1. aluminum nitride, under uniaxial strain of +3% in the [11-20] direction, other dimensions fixed: GGA-PBEsol ⟨dNN⟩ 1.908 Å, distance from nitrogen to the closest atom in its first coordination shell 1.908 Å, longest center-to-vertex distance in the N coordination polyhedron 1.918 Å
2. RbO3Br (#160), ε_biax = -1% in the (0001) plane: r²SCAN (remark: doubtful) ⟨dNN⟩ 1.946 Å